Simulation summary

With transition-state theory with Eckart tunneling on PBE0-D3(BJ)//ωB97X-D3(BJ), we obtain for the gas-phase protolysis GeClF3 + HF → GeF4 + HCl (remark: the same calculation in ωB97M-V missed its lab check on rates) a base-10 logarithm of the limiting high-pressure rate constant k∞ in cm³ molecule⁻¹ s⁻¹ at 100 °C of -25.5, a base-10 logarithm of the limiting high-pressure rate constant k∞ in cm³ molecule⁻¹ s⁻¹ at 200 °C of -22.9, a base-10 logarithm of the limiting high-pressure rate constant k∞ in cm³ molecule⁻¹ s⁻¹ at 300 °C of -21.1 and a base-10 logarithm of the limiting high-pressure rate constant k∞ in cm³ molecule⁻¹ s⁻¹ at 400 °C of -19.9.
Calculations on low-density amorphous InGaZnO4 (mass density 5.53 g/cm³) containing an O_i defect (at a site where it rests at charge 0 as a peroxide ion, with O bonded to Zn at 1.98 Å, In at 2.17 Å, and O bonded to Ga at 1.99 Å, Zn at 2.05 Å, In at 2.57 Å) with r2SCAN meta-GGA (remark: a learned potential made the glass; not checked against measurements, and a related check on crystals missed; a single hole may be bound too weakly; one site in one model) yield a charge-state transition level (2−/−) under the CBM of 0.81 eV and a charge-state transition level (2−/−) referenced to the VBM of 0.71 eV.
Calculations on Pt migration by the interstitial mechanism in Ta4N3 (I4/mmm) (vacancy-ordered rock-salt structure) with optB86b-vdW on r2SCAN geometries (remark: not checked against measurements; a lower path may be missing) yield an activation energy for migration within the (001) plane of 4.12 eV, an Em (3D), upper bound of 4.51 eV and a highest saddle-point energy along the Pt diffusion path relative to bulk Pt of 8.52 eV.
With harmonic transition-state theory on optB88-vdW//rev-vdW-DF2, we obtain for the reaction Ru(cyclo[C(CHCH3)CHCHCHCH])(dmpd)* → Ru(dmpd)* + cyclo[C(CHCH3)CHCHCHCH]* on Ru(0001) (dmpd: 2,4-dimethylpentadienyl) (remark: the same calculation in rev-vdW-DF2 missed its lab check on barriers) a log10 of the reverse rate constant in s⁻¹ at 300 °C, per site at unit coverages of 3.9.
Calculations on a Cl atom (bonded to 3 W of the surface) of reacted MoO2Cl2 (split into ClMoO2 (on W) and Cl (on W)) on 0.5 ML O(3-fold hollow)/W(110)-(2×1) (adsorbed at a surface density of 0.88 × 10¹⁴ per cm²) with RPBE ΔSCF on r2SCAN+rVV10 geometries (remark: its lab check passed, but had no case like this; other products may be lower) yield a Cl 2p3/2 core-level binding energy relative to EF (calibrated against one experimental peak) of 199.23 eV.
Calculations on an SnS-type monolayer of SiGeSe2 (Si and Se above, Ge and Se below) (uniform P reversal with clamped lattice, s the all-atom path length) with r2SCAN+rVV10 (remark: not checked against measurements; the gap closes away from the polar form, so it's sensitive to the k-mesh) yield an energy change from the start of the path to s = 2 Å of 481.9 meV per 4-atom cell, an energy change from the start of the path to s = 2.27 Å of 135.3 meV per 4-atom cell and an energy change from the start of the path to s = 2.51 Å of -0.1 meV per 4-atom cell.
Calculations on silicon incorporated on the hafnium sublattice in polar orthorhombic HfO2 (Pca21) (charge -1, C1 symmetry, atom: the defect's Si, with 3 O as neighbours) with r2SCAN meta-GGA yield an Einstein frequency along the stiffest axis (all other atoms fixed) of 540 cm-1, an Einstein-oscillator wavenumber ν̃_E for one atom vibrating along its second-stiffest axis in an otherwise rigid lattice of 492 cm-1 and a single-atom vibrational frequency in the softest direction with all other atoms frozen of 422 cm-1.
With r2SCAN+rVV10 with HSE06 band edges, we obtain for interstitial Pt in Mg3CdTe4 (P-43m) (an ordered alloy) (remark: a lower state may be missing) an E_ZPL (electron capture, initial charge +1) of 2.03 eV, a reorganisation energy λ for electron capture by a centre of charge +1 of 0.36 eV, a mean phonon energy ħω for electron capture at q = +1 of 21 meV, a lower bound to the Huang-Rhys S factor for electron capture at a centre in charge state +1 of 17.4, a classical barrier for nonradiative electron capture in the +1 charge state of 1.92 eV and an emission bandwidth at room temperature for electron capture by a center of charge +1 of 0.33 eV.
Calculations on C on O's site next to C on O's site in beta-Ga2O3 (C2/m) (charge +1, spin 1/2, on the O site with 3 Ga at a mean 1.91 Å and the O site with 3 Ga at a mean 1.91 Å, about Ci symmetry, nucleus: Ga with 5 O at 1.94 to 2.11 Å and 1 C at 2.13 Å, 2.13 Å from the atom with the most spin, mean of 2 alike) with HSE06 hybrid DFT yield a ⁶⁹Ga quadrupolar coupling constant CQ of -7.91 MHz, a η_EFG of 0.50, a ∫(ρ↑ − ρ↓) dV over the atom's Voronoi cell of 0.073 electrons, a s contribution to the site's PAW-sphere spin magnetisation of 0.032 electrons, a net p-electron spin within the atom's projector augmented-wave sphere of 0.035 electrons and an integrated d spin density inside the atomic PAW sphere of 0.011 electrons.
With HSE06 hybrid DFT, we obtain for gadolinium incorporated on the magnesium sublattice in cubic ordered Mg0.125Zn0.875Se (F-43m) (chemically ordered alloy) a dNN(Gd–Se) at q = +1 of 2.70 Å and a gadolinium displacement from the lattice site in the +1 charge state of 0.05 Å.
Calculations on aqueous [Ru(C3H4N2)2(H2O)4]²⁺ (octahedral, singlet, ligand bound by 2 ring N, protonated at ring N ×2; ligand, in any protonation state: pyrazole) with B3LYP-D4/C-PCM with no outer waters yield a highest vibrational wavenumber in the harmonic approximation of 3811 cm-1.
With RPBE//rev-vdW-DF2, we obtain for the reaction NH3* → NH2* + H* on Ir(111) precovered with 1.9 CH2CHCH2 per nm² (1.03 nm² cell) (remark: any barrier to entering the layer is left out) a transition-state energy referenced to the vapour-phase reactant of 0.84 eV.
Calculations on a Ga atom (neighbours O at 1.81, 1.82, 1.82 and 1.90 Å; nearest metal Ga at 2.67 Å; 2.28 Å from the defect) at interstitial H (charge +1; as a hydroxyl; nearest metals Ga at 2.3 Å, In at 2.6 Å, Ga at 2.7 Å, In at 2.9 Å and In at 2.9 Å) in amorphous In-Ga oxide (In:Ga = 1:5) with r2SCAN ΔSCF (remark: not checked against measurements; a learned potential made the glass; without the cell's charged background, about 0.2 eV higher per unit of positive charge) yield a Ga 2p XPS binding energy shift vs. the mean over Ga atoms in the defect-free film of 0.37 eV.
With DD-PBE0 on HSE06 geometries, we obtain for iron incorporated on the gallium sublattice next to silicon incorporated on the gallium sublattice in GaN (charge +1, spin 5/2, about C1 symmetry, nucleus: Ga with 4 N at 1.94 to 1.96 Å, 3.2 Å from the atom with the most spin) a ∫(ρ↑ − ρ↓) dV over the atom's Voronoi cell of 0.010 electrons.
Calculations on aluminum incorporated on the scandium sublattice next to fluorine incorporated on the oxygen sublattice in cubic Sc2O3 (C1-symmetric defect with net charge 0) with r2SCAN meta-GGA yield a mean Al–O distance (defect Al to 2 O neighbours) of 1.909 Å, a F-Al bond distance at the defect site of 1.983 Å and a total magnetic moment (spin contribution) of 1 Bohr magnetons.
Calculations on a Si vacancy near the interface of HfSiO4 on Si(001) (4.6 Å into the Si from interface 1, the upper (001) face of Si against HfSiO4, at a site bonded to 4 Si) with HSE06 hybrid DFT (remark: one site in one model) yield a total spin magnetic moment (q = -2) of 0.00 Bohr magnetons and a shortest distance between Si atoms on opposite sides of the vacancy, charge state -2 of 2.56 Å.